Simulation summary

## beta-beryllium iodide
r2SCAN+rVV10 results
ΔH$_{f}$: -0.65 eV atom⁻¹
experimental value: BeI2 (phase not stated): formation enthalpy -0.6519 eV/atom (298 K)

## rock-salt titanium nitride
r2SCAN meta-GGA results
ΔH$_{f}$: -1.94 eV atom⁻¹
experimental value: formation enthalpy -337.9 kJ/mol (fcc metal lattice, 298 K)

## CrVO4-type thallium(III) phosphate
r2SCAN meta-GGA results
ΔH$_{f}$: -1.76 eV atom⁻¹

## InGa$_{2}$N$_{3}$ [Cc, No. 9]
r2SCAN meta-GGA results
ΔH$_{f}$: -0.43 eV atom⁻¹

## InSb2Se [C2/m]
r2SCAN+rVV10 results
ΔH$_{f}$: -0.26 eV atom⁻¹

## cubic perovskite KMnF3 [Pm-3m]
r2SCAN+U results
ΔH$_{f}$: -3.04 eV atom⁻¹

## NaCuZrS$_{3}$ [Cmcm, No. 63]
r2SCAN meta-GGA results
ΔH$_{f}$: -1.41 eV atom⁻¹

## BaSn$_{2}$S$_{3}$ [P2$_{1}$/m, No. 11]
r2SCAN+rVV10 results
ΔH$_{f}$: -1.20 eV atom⁻¹

## Sr3LaP3 [P213]
r2SCAN+rVV10 results
ΔH$_{f}$: -1.46 eV atom⁻¹

## SbSiTe3 [R-3]
r2SCAN+rVV10 results
ΔH$_{f}$: -0.14 eV atom⁻¹

## NH$_{4}$In(HPO$_{3}$)$_{2}$ [P6$_{3}$mc, No. 186]
r2SCAN+rVV10 results
ΔH$_{f}$: -1.42 eV atom⁻¹

## Ca3Cr2Ti3O12 [Ia-3d]
r2SCAN+U results
ΔH$_{f}$: -3.16 eV atom⁻¹

## BaWF7 [P21/m]
r2SCAN+U results
ΔH$_{f}$: -3.32 eV atom⁻¹

## FeZrCl6 [C2/c]
r2SCAN+U+rVV10 results
ΔH$_{f}$: -1.76 eV atom⁻¹

## Ba2MgIrO6 [Fm-3m]
r2SCAN meta-GGA results
ΔH$_{f}$: -2.31 eV atom⁻¹

## inverse spinel nickel ferrite [Imma, No. 74]
r2SCAN+U results
ΔH$_{f}$: -1.60 eV atom⁻¹
experimental value: NiFe2O4 (cubic, Fd-3m): formation enthalpy -1077 kJ/mol

## thallium hexachloroplatinate [Fm$\bar{3}$m, No. 225]
r2SCAN+rVV10 results
ΔH$_{f}$: -1.04 eV atom⁻¹

## RhAsTe [P2$_{1}$3, No. 198]
r2SCAN meta-GGA results
ΔH$_{f}$: -0.55 eV atom⁻¹

## BaCo$_{2}$(PO$_{4}$)$_{2}$ [P$\bar{3}$, No. 147]
r2SCAN+U results
ΔH$_{f}$: -2.44 eV atom⁻¹

## BaGd2NiO5 [Immm]
r2SCAN+U results
ΔH$_{f}$: -3.06 eV atom⁻¹

## Cs$_{2}$PdH$_{4}$ [P4$_{2}$/mnm, No. 136]
r2SCAN+rVV10 results
ΔH$_{f}$: -0.35 eV atom⁻¹

## Ba2Cu2O3 [C2/m]
r2SCAN meta-GGA results
ΔH$_{f}$: -1.83 eV atom⁻¹

## BiGe5Te4 [I4/mmm]
r2SCAN+rVV10 results
ΔH$_{f}$: 0.05 eV atom⁻¹

## Cu$_{2}$CdSiTeS$_{3}$ [Cm, No. 8]
r2SCAN meta-GGA results
ΔH$_{f}$: -0.50 eV atom⁻¹